Task: estimate the r2SCAN linear response result for K2MoCl6 in C2/m.
Answer: width of the magnon spectrum calculated by linear response 10 meV, paramagnetic Curie temperature θp from linear-response theory -29 K, spin-wave velocity (linear response) 6.3 km s⁻¹ and Néel temperature in the mean-field approximation (linear response) 33 K

Q: What does r2SCAN linear response give for orthorhombic Mg1 Se1 Te2 V2 in Ama2, No. 40?
A: The width of the magnon spectrum calculated by linear response is 113 meV, the paramagnetic Curie temperature θp from linear-response theory is -344 K and the spin-wave velocity (linear response) is 41.4 km s⁻¹.

Q: What does r2SCAN linear response give for infinite-layer NdNiO2?
A: The width of the magnon spectrum calculated by linear response is 263 meV, the paramagnetic Curie temperature θp from linear-response theory is -248 K, the spin-wave velocity (linear response) is 76.8 km s⁻¹ and the Néel temperature in the mean-field approximation (linear response) is 421 K.

Task: estimate the r2SCAN linear response result for orthorhombic F6 Fe1 K1 Mn1 in Pmmm, No. 47.
Answer: width of the magnon spectrum calculated by linear response 75 meV, paramagnetic Curie temperature θp from linear-response theory -557 K and spin-wave velocity (linear response) 24.7 km s⁻¹

Q: What does r2SCAN linear response give for cubic Au1 F6 Fe1 in Fm-3m, No. 225?
A: The width of the magnon spectrum calculated by linear response is 410 meV, the paramagnetic Curie temperature θp from linear-response theory is -554 K, the linear-response spin-wave stiffness constant is 1246 meV Å² and the mean-field TC from linear-response exchange parameters is 1072 K.

Task: estimate the r2SCAN linear response result for Sr2NbHO3 in Immm.
Answer: width of the magnon spectrum calculated by linear response 300 meV, paramagnetic Curie temperature θp from linear-response theory -647 K, spin-wave velocity (linear response) 149.1 km s⁻¹ and Néel temperature in the mean-field approximation (linear response) 735 K

Task: estimate the r2SCAN linear response result for monoclinic Co1 F6 Fe1 in P2/m, No. 10.
Answer: width of the magnon spectrum calculated by linear response 113 meV, paramagnetic Curie temperature θp from linear-response theory -671 K and spin-wave velocity (linear response) 33.2 km s⁻¹

Task: estimate the r2SCAN linear response result for tetragonal Br2 Cl2 K2 Ni1 in I4/mmm, No. 139.
Answer: width of the magnon spectrum calculated by linear response 153 meV, paramagnetic Curie temperature θp from linear-response theory -509 K and spin-wave velocity (linear response) 78.3 km s⁻¹

Task: estimate the r2SCAN linear response result for LaWO3 in R-3c.
Answer: width of the magnon spectrum calculated by linear response 263 meV, paramagnetic Curie temperature θp from linear-response theory -952 K and spin-wave velocity (linear response) 92.7 km s⁻¹

Task: estimate the r2SCAN linear response result for tetragonal Fe1 Li1 Se2 in I-42d, No. 122.
Answer: width of the magnon spectrum calculated by linear response 162 meV, paramagnetic Curie temperature θp from linear-response theory -1194 K and spin-wave velocity (linear response) 65.9 km s⁻¹

Task: estimate the r2SCAN linear response result for tetragonal Cs1 Fe1 S2 in I-42d, No. 122.
Answer: width of the magnon spectrum calculated by linear response 200 meV, paramagnetic Curie temperature θp from linear-response theory -1537 K, spin-wave velocity (linear response) 76.1 km s⁻¹ and Néel temperature in the mean-field approximation (linear response) 1608 K

Task: estimate the r2SCAN linear response result for cubic H3 Na1 Ni1 in Pm-3m, No. 221.
Answer: width of the magnon spectrum calculated by linear response 630 meV, paramagnetic Curie temperature θp from linear-response theory -1084 K and spin-wave velocity (linear response) 205.6 km s⁻¹

Q: What does r2SCAN linear response give for AcCuO3 in Pm-3m?
A: The width of the magnon spectrum calculated by linear response is 457 meV, the paramagnetic Curie temperature θp from linear-response theory is -732 K and the spin-wave velocity (linear response) is 167.8 km s⁻¹.

Task: estimate the r2SCAN linear response result for orthorhombic Fe1 Li2 N2 in Ibam, No. 72.
Answer: width of the magnon spectrum calculated by linear response 314 meV, paramagnetic Curie temperature θp from linear-response theory -1950 K and spin-wave velocity (linear response) 117.2 km s⁻¹

Task: estimate the r2SCAN linear response result for CuMg2O2Cl2 in I4/mmm.
Answer: width of the magnon spectrum calculated by linear response 597 meV, paramagnetic Curie temperature θp from linear-response theory -278 K, spin-wave velocity (linear response) 192.2 km s⁻¹ and Néel temperature in the mean-field approximation (linear response) 534 K

Task: estimate the r2SCAN linear response result for CsFeO2 in I-42d.
Answer: width of the magnon spectrum calculated by linear response 190 meV, paramagnetic Curie temperature θp from linear-response theory -1562 K and spin-wave velocity (linear response) 60.5 km s⁻¹

Q: What does r2SCAN linear response give for orthorhombic Mn1 Na1 P1 in Pnma, No. 62?
A: The width of the magnon spectrum calculated by linear response is 99 meV and the paramagnetic Curie temperature θp from linear-response theory is -1799 K.

Q: What does r2SCAN linear response give for BaFe4O7 in P63/m?
A: The width of the magnon spectrum calculated by linear response is 178 meV, the paramagnetic Curie temperature θp from linear-response theory is -1275 K and the spin-wave velocity (linear response) is 41.5 km s⁻¹.

Task: estimate the r2SCAN linear response result for NiMnS2 in R-3m (transition: Curie).
Answer: width of the magnon spectrum calculated by linear response 197 meV and linear-response spin-wave stiffness constant 759 meV Å²

Q: What does r2SCAN linear response give for trigonal F9 Pd2 Pt1 Rb3 in P-3m1, No. 164?
A: The width of the magnon spectrum calculated by linear response is 426 meV, the paramagnetic Curie temperature θp from linear-response theory is -1017 K and the spin-wave velocity (linear response) is 150.0 km s⁻¹.

Q: What does r2SCAN linear response give for tetragonal Cs1 F4 Fe1 in P4/nmm, No. 129?
A: The width of the magnon spectrum calculated by linear response is 49 meV, the paramagnetic Curie temperature θp from linear-response theory is -428 K and the spin-wave velocity (linear response) is 20.6 km s⁻¹.
In the lab, Cs1 F4 Fe1 (α) shows a Curie-Weiss temperature of -390 K (high-temperature fit).

Q: What does r2SCAN linear response give for Ni3MnO4 in Pm-3m?
A: The width of the magnon spectrum calculated by linear response is 161 meV, the paramagnetic Curie temperature θp from linear-response theory is -275 K and the spin-wave velocity (linear response) is 27.1 km s⁻¹.

Q: What does r2SCAN linear response give for tetragonal Br2 Ca2 Cu1 O2 in I4/mmm, No. 139?
A: The width of the magnon spectrum calculated by linear response is 527 meV, the paramagnetic Curie temperature θp from linear-response theory is -278 K and the spin-wave velocity (linear response) is 169.5 km s⁻¹.

Task: estimate the r2SCAN linear response result for triclinic O6 V5 in P-1, No. 2.
Answer: width of the magnon spectrum calculated by linear response 183 meV, paramagnetic Curie temperature θp from linear-response theory -906 K, spin-wave velocity (linear response) 54.3 km s⁻¹ and Néel temperature in the mean-field approximation (linear response) 705 K

Task: estimate the r2SCAN linear response result for trigonal Ba3 Ca1 O9 Ru2 in P-3m1, No. 164.
Answer: width of the magnon spectrum calculated by linear response 71 meV, paramagnetic Curie temperature θp from linear-response theory -570 K and spin-wave velocity (linear response) 32.7 km s⁻¹

Q: What does r2SCAN linear response give for ThTc2O6 in R32?
A: The width of the magnon spectrum calculated by linear response is 228 meV, the paramagnetic Curie temperature θp from linear-response theory is -1007 K and the spin-wave velocity (linear response) is 80.6 km s⁻¹.

Q: What does r2SCAN linear response give for cubic F6 Fe1 Pt1 Rb1 in F-43m, No. 216?
A: The width of the magnon spectrum calculated by linear response is 252 meV, the paramagnetic Curie temperature θp from linear-response theory is -431 K, the linear-response spin-wave stiffness constant is 890 meV Å² and the mean-field TC from linear-response exchange parameters is 764 K.

Q: What does r2SCAN linear response give for hexagonal ordered NiSe0.5S0.5 in P-6m2, No. 187?
A: The width of the magnon spectrum calculated by linear response is 326 meV, the paramagnetic Curie temperature θp from linear-response theory is -551 K and the spin-wave velocity (linear response) is 106.6 km s⁻¹.